* interstitially incorporated Co in amorphous Na₂Si₂O₅, charge +2, mean over cells: r2SCAN+rVV10 on r2SCAN geometries (remark: not checked against measurements; a learned potential made the glass; a lower path may be missing) barrier to migrate 10 Å from its lowest site 2.05 eV
* GaP, interstitial gallium (Gaᵢ), net spin 1 μB at charge +2 and 0 μB at charge +1, in a metastable form at charge +1: DD-r2SCAN transition level above valence band (+2/+1) 0.65 eV, transition level below conduction band (+2/+1) 1.70 eV
* a 4-atom Mg cluster on α-cristobalite SiO2(101) with 4.9 F per nm², lowest flat-lying form: r2SCAN+rVV10 (remark: the flat form may be barely stable, or a saddle; the flat form isn't level) shortest Mg-Mg distance within the cluster 3.19 Å, shortest distance to a surface F atom 3.48 Å, net Bader charge on the cluster 0.18 e, net Hirshfeld spin moment on the cluster 0.0 μB, adhesion energy against the free cluster frozen in this shape (positive if bound) 0.38 eV
* Ga-Zn-O in the amorphous phase (Ga:Zn at. ratio 1:2), Zn atom (bonded to 4 O; 2.57 Å from the defect) at interstitial H (charge -1; as a hydroxyl; nearest metals Zn at 2.3 Å, Zn at 2.4 Å, Zn at 2.6 Å, Zn at 2.7 Å and Ga at 3.0 Å): r²SCAN (remark: not checked against measurements; a learned potential made the glass; metals trap two of the electrons, and in HSE06 such forms are almost never as stable as charge +1; includes a lasting rearrangement of the glass; without the cell's charged background, about 0.2 eV higher per unit of positive charge; with the core hole its sign may differ) initial-state Zn 1s binding-energy shift (relative to its element's mean in the defect-free film) 0.13 eV, initial-state Zn 1s binding-energy shift (relative to the same atom without the defect) 0.11 eV
* Si-Si oxidation by H₂SO₅(aq) at SiF₂-Si (edge of H-passivated Si10 cage, Si(100) cluster model), 3 further explicit waters, etchant at 1 mol/L, its parts already together, multistep oxidation: ωB97M-V/SMD//B3LYP-D4 (remark: this method missed its lab check; the change with temperature is unreliable) Gibbs energy barrier at 80 °C (largest rise from the reactants or any minimum reached first) 93.5 kJ/mol, log10 of the Eyring rate per bond in s⁻¹ (80 °C, 1 mol/L of preassociated etchant) -1.0, Gibbs energy barrier at 130 °C (largest rise from the reactants or any minimum reached first) 104.0 kJ/mol, log10 of the Eyring rate per bond in s⁻¹ (130 °C, 1 mol/L of preassociated etchant) -0.6
* SiBrCH₃(a) → SiCH₃(a) + Br(a) on the Mo(110) facet: harmonic transition-state theory on r2SCAN+rVV10//rev-vdW-DF2 (remark: the same calculation in rev-vdW-DF2 missed its lab check on barriers; the saddle is mainly another motion than the bond's breaking) log10 of the forward rate constant in s⁻¹ (200 °C) 11.8, log10 of the forward rate constant in s⁻¹ (300 °C) 11.9, log10 of the forward rate constant in s⁻¹ (400 °C) 11.9, log10 of the backward rate constant in s⁻¹ (300 °C, per site at unit coverages) -5.7
* Si₀.₅Ge₀.₅(100)-(2×1), with one Cl on each dimer atom, etch step Cl(g) → Cl (on its neighbour Si), with none of the surface's bonds parted (the first reaction of Cl• near the Si-Si back bond of (*Ge)(*GeCl)(*Si)SiCl), 1.22 nm² cell: RPBE//r2SCAN+rVV10 (remark: r2SCAN+rVV10 missed its lab check on barriers; another bond may react more easily; its electronic state is in doubt; one random arrangement of the alloy; semilocal DFT tends to lower or remove radicals' barriers; the etchant has already bound at the start; the saddle covers only part of the step; the saddle may be that of another motion) reverse barrier 0.02 eV
* the gas-phase dissociative ionization e⁻ + Zr(NMe2)3(SMe) → Zr(NMe2)2(SMe) + NMe2⁺ (rearranged) + 2 e⁻: ωB97M-V//ωB97X-D3(BJ) (remark: not checked against measurements) thermochemical threshold energy at 0 K 9.61 eV
* ligand-exchange pathway from Sn(C₂H₅)Cl + Zn(C₂H₅)₂ to Sn(C₂H₅)₂ + Zn(C₂H₅)Cl in the gas phase: PBE0-D3(BJ)//ωB97X-D3(BJ) (remark: not checked against measurements) reaction enthalpy at 298 K -2.0 kJ/mol
* Hf(cyclo[CCHCHCHCH])(NH)Cl adsorbed on Hf/N-terminated HfN(100): rev-vdW-DF2 longest C-C bond length within the adsorbate 1.46 Å, Hf-Cl bond length within the adsorbate 2.51 Å, Hf-N bond length within the adsorbate 1.99 Å
* Ge, substitutional antimony next to substitutional tin (SbGe–SnGe), at the measured lattice, charge +1, atom: Sb with 3 Ge at 2.61 Å and 1 Sn at 2.76 Å, part of the defect: HSE06 ΔSCF on r2SCAN geometries (remark: such values missed their lab check, which had only other elements; one k-point can split like atoms by about 0.3 eV) core-level Sb 3d binding-energy shift (relative to Sb on Ge's site at charge +1) -0.10 eV
* ZnO with dual cation substitution by Li (16.7%) and Al (16.7%) in the layered-hexagonal (h-BN-type) phase, layers held planar, stress-free, one quasi-random Zn32Li8Al8O48 cell: HSE06 on r2SCAN+rVV10 geometries (remark: not checked against measurements) energy relative to the wurtzite phase 83.7 meV per formula unit